DFT results

CuAuAl2S4 in I-4, No. 82 / PET-MAD-S 1.6 (machine-learned potential) / mean atomic volume: 19.6 Å³/atom